First-principles data

Q: What does SCAN+rVV10 give for a neutral boron-site vacancy (VB) (site 2 of 4) in GaB2P3 [P3m1, trigonal] (48-atom supercell, elemental reference states) (remark: doubtful: it includes the strain energy of another functional's geometry)?
A: The ΔEf is 3.61 eV.

Task: estimate the LDA result for cesium calcium selenide (Cs2CaSe2) [Ibam, orthorhombic].
Answer: electron band mass 0.29 m_e

Q: What does rMS-RPBEl give for a neutral Sr vacancy in SrCaAg [I4mm] (27-atom cell)?
A: The mean density of states in a window of roughly ±0.4 eV centred on EF is 0.847 states/eV per atom.

Q: What does HSE06 give for a neutral S vacancy (next to 1 Pt and 2 Sn) in a sheet of Sn2PtS6 (27-atom cell) (remark: doubtful)?
A: The IP is 6.29 eV.

Task: estimate the rVV10 result for a neutral sulfur-site vacancy (VS) (site 3 of 6) in HfSn4S6Se4 [P3m1, trigonal] (45-atom supercell, elemental reference states).
Answer: ΔEf 1.30 eV

Task: estimate the HSE06 result for cesium palladium fluoride (CsPd2F5) [C2/c, monoclinic].
Answer: mean density of states in a window of roughly ±0.4 eV centred on EF 0.368 states/eV per atom

Task: estimate the r²SCAN+SOC result for the (100) surface of LaRuIrB2 [I-4m2] (7.8 Å film).
Answer: vacuum work function 4.13 eV

Q: What does AM05 give for Re substituting for Sn in tetragonal Sr2SnO4 [P42/ncm] (site fraction 1/4)?
A: The net spin magnetization integrated over the cell is 3.002 μ_B and the highest spin moment of any atom is 2.226 μ_B.